Mn5Au4Cu (space group Imma) | DFT-PBE | formation energy 0.1 eV/atom
H12CuPbN2O6 (space group P-1) | PBEsol+D3 (remark: doubtful: it includes the strain energy of another functional's geometry) | formation energy -0.8 eV/atom
WSe3 (space group P-421m) | PET-OMAD-S (machine-learned potential) (remark: doubtful: it includes the strain energy of another functional's geometry) | formation energy 0.1 eV/atom
monoclinic indium germanate | PW91 (remark: doubtful: it includes the strain energy of another functional's geometry) | formation energy -1.6 eV/atom
In3ScO6 (space group R-3), R-3-ordered, unlike-pair fraction 12% | SevenNet-0 (machine-learned potential) | formation energy -2.1 eV/atom
Ge2HfSnO6 (space group P4/mmm) | DFT-PBEsol | formation energy -1.6 eV/atom
AgS4Cl (space group I41/amd) | WC (remark: doubtful: the cell's symmetry or starting geometry may have kept it from a lower structure) | formation energy 0.2 eV/atom
Ga2AlP3 (space group Cm) | DFT-PBEsol | formation energy -0.5 eV/atom